PbSc$_2$B$_2$O$_7$ (R32), -2% uniaxial strain along [0001] | PET-OMAD-S (machine-learned potential) | energy relative to the unstrained cell: 1.147 meV/atom | uniaxial stress, positive in tension: -1.124 GPa
HfZrO4 (P21/m), -1.5% biaxial strain in the (010) plane, other dimensions held | PET-MAD-S 1.6 (machine-learned potential) | energy relative to the unstrained cell: 6.728 meV/atom | mean in-plane stress, positive in tension: -6.674 GPa
PdPtTe2 (Pmmm), +3% uniaxial strain along [001], other dimensions held | PET-OMat-S (machine-learned potential) | energy relative to the unstrained cell: 11.14 meV/atom | uniaxial stress, positive in tension: 4.154 GPa
alumina (R-3), -0.8% biaxial strain in the (0001) plane | PET-OMat-S+D3(BJ) (machine-learned potential) | energy relative to the unstrained cell: 2.013 meV/atom | mean in-plane stress, positive in tension: -4.534 GPa
ordered MoSe$_{0.5}$Te$_{1.5}$, sheet, +1% uniaxial strain in its plane, at right angles to a shortest lattice vector | PET-OMAD-S (machine-learned potential) | energy relative to the unstrained cell: 0.942 meV/atom | uniaxial stress, positive in tension: 0.883 N/m
TaNbCN (P4/mmm), -1.2% biaxial strain in the (001) plane | MACE-MPA-0 (machine-learned potential) | energy relative to the unstrained cell: 7.830 meV/atom | mean in-plane stress, positive in tension: -9.674 GPa
MnFeCo6 (P4/mmm), -1.2% biaxial strain in the (100) plane | PET-OMat-S (machine-learned potential) | energy relative to the unstrained cell: 3.423 meV/atom | mean in-plane stress, positive in tension: -4.695 GPa
ordered Hf$_{0.25}$Zr$_{0.75}$O$_2$ (Pmm2), -2% biaxial strain in the (001) plane | MACE-MPA-0+D3(BJ) (machine-learned potential) | energy relative to the unstrained cell: 15.86 meV/atom | mean in-plane stress, positive in tension: -11.39 GPa
ZrNi$_6$Si$_6$ (P6/mmm), +1.5% uniaxial strain along [0001], other dimensions held | GFN1-xTB (tight binding) | energy relative to the unstrained cell: 2.567 meV/atom | uniaxial stress, positive in tension: 3.241 GPa
GeSn$_2$N$_4$ (P2$_1$/m), +3% uniaxial strain along [001] | GGA-PBEsol | energy relative to the unstrained cell: 4.848 meV/atom | uniaxial stress, positive in tension: 3.590 GPa
AuAlSb4O12 (P2/m), +0.8% biaxial strain in the (010) plane | PET-MAD-S 1.6 (machine-learned potential) | energy relative to the unstrained cell: 0.779 meV/atom | mean in-plane stress, positive in tension: 1.326 GPa
arsenic, sheet, -2% biaxial strain in its plane | PET-OMAD-S (machine-learned potential) | energy relative to the unstrained cell: 6.203 meV/atom | mean in-plane stress, positive in tension: -1.311 N/m
Hf$_2$TiGeO$_8$ (Cm), -0.5% biaxial strain in the (001) plane | GGA-PBEsol | energy relative to the unstrained cell: 0.705 meV/atom | mean in-plane stress, positive in tension: -1.557 GPa
AgScSe$_2$ (I4$_1$/amd), +2% uniaxial strain along [110] | GGA-PBE | energy relative to the unstrained cell: 1.542 meV/atom | uniaxial stress, positive in tension: 1.114 GPa
RhCuAl$_4$ (I422), +1% uniaxial strain along [001] | GGA-PBEsol (remark: doubtful) | energy relative to the unstrained cell: 0.864 meV/atom
Li$_2$FeNiO$_4$ (I-4m2), -1.6% biaxial strain in the (110) plane | SevenNet-0 (machine-learned potential) | energy relative to the unstrained cell: 2.410 meV/atom | mean in-plane stress, positive in tension: -2.729 GPa
alpha-silicon nitride (P31c), +1% biaxial strain in the (0001) plane, other dimensions held | GGA-PBE | energy relative to the unstrained cell: 3.470 meV/atom | mean in-plane stress, positive in tension: 5.208 GPa
zinc blende ZnS, +0.5% biaxial strain in the (001) plane | CHGNet 0.3.0 (machine-learned potential) | energy relative to the unstrained cell: 0.139 meV/atom | mean in-plane stress, positive in tension: 0.287 GPa
germanium monosulfide (R3m), +1.5% biaxial strain in the (0001) plane | DFT-LDA | energy relative to the unstrained cell: 3.220 meV/atom | mean in-plane stress, positive in tension: 1.850 GPa
ilmenite sodium antimonate, +1.2% biaxial strain in the (0001) plane | PET-OMAD-S (machine-learned potential) | energy relative to the unstrained cell: 3.171 meV/atom | mean in-plane stress, positive in tension: 3.162 GPa
C, sheet, +4.8% uniaxial strain in its plane, at right angles to a shortest lattice vector, other dimensions held | LCBOP (force field) | energy relative to the unstrained cell: 55.89 meV/atom | uniaxial stress, positive in tension: 13.53 N/m
BaPbSn$_2$O$_6$ (Amm2), +1.6% biaxial strain in the (001) plane, other dimensions held | PET-OMat-S (machine-learned potential) | energy relative to the unstrained cell: 6.829 meV/atom | mean in-plane stress, positive in tension: 4.512 GPa
HfV$_5$CN$_5$ (P3m1), -3.6% biaxial strain in the (0001) plane | GFN1-xTB (tight binding) (remark: doubtful: it relaxed to a cell whose proportions differ from the given one's by over 8%) | energy relative to the unstrained cell: 23.56 meV/atom | mean in-plane stress, positive in tension: -14.07 GPa
ordered W$_{0.5}$Mo$_{0.5}$O$_3$ (P4mm), +2% biaxial strain in the (001) plane | GGA-PBE | energy relative to the unstrained cell: 13.72 meV/atom | mean in-plane stress, positive in tension: 7.819 GPa